Calculated properties

Crystal; Symmetry; System; Theory; Result
Mo2Ag2Cu; I4mm; +6.75% shear strain between [100] and [001]; PBE; "average nearest-neighbor distance 2.672 Å; shortest bond length from Cu to its first coordination sphere 2.642 Å; distance from copper to the furthest atom in its first coordination sphere 2.887 Å"
Fe2Pt3Ni3; C2/m; +2% biaxial strain in the (001) plane, other dimensions held; PBE; "average nearest-neighbor distance 2.602 Å; shortest bond length from Pt to its first coordination sphere 2.625 Å; distance from platinum to the furthest atom in its first coordination sphere 2.816 Å"
trigonal YGa3In2N6; P3m1, No. 156; +1.5% biaxial strain in the (0001) plane, other dimensions held; PBEsol; "average nearest-neighbor distance 2.020 Å; shortest bond length from Y to its first coordination sphere 2.161 Å; distance from yttrium to the furthest atom in its first coordination sphere 2.305 Å"
ZrTaC2; R-3m; +1.2% shear strain between [0001] and [1-100]; PBE; "average nearest-neighbor distance 2.259 Å; shortest bond length from Zr to its first coordination sphere 2.317 Å; distance from zirconium to the furthest atom in its first coordination sphere 2.338 Å"
tetragonal ZnSnSe2; P4mm, No. 99; on the lattice of SnZnS2; rev-vdW-DF2; "average nearest-neighbor distance 2.565 Å; ⟨d_NN⟩ (Se site, 2-fold coordination) 2.457 Å"
hexagonal silicon carbide (SiC); P63mc, No. 186; +1% biaxial strain in the (0001) plane, other dimensions held; PBEsol; "average nearest-neighbor distance 1.897 Å; shortest bond length from Si to its first coordination sphere 1.894 Å; distance from silicon to the furthest atom in its first coordination sphere 1.903 Å"
rhombohedral SnBaPCl; R3m, No. 160; on the lattice of PbSnPCl; PBEsol; "average nearest-neighbor distance 2.835 Å; ⟨d_NN⟩ (Ba site, 6-fold coordination) 2.999 Å"
ReSn2Ti2Se10; -; free-standing 2D crystal; PBE; "average nearest-neighbor distance 2.579 Å; out-of-plane distance between the outermost atoms 3.292 Å; cell length a 6.309 Å; unit-cell parameter b 18.41 Å; ⟨d_NN⟩ (Re site, 6-fold coordination) 2.540 Å"